crystal & symmetry & system & functional & remark & energy of the saddle point for a-axis diffusion above the unreconstructed defect configuration [eV] \\
\hline
dinickel silicide & Pnma & Si interstitial & PBEsol & the same calculation in r2SCAN missed its lab check on diffusion in compounds; its lowest form is Si on Ni's site plus Ni interstitial & 0.36 \\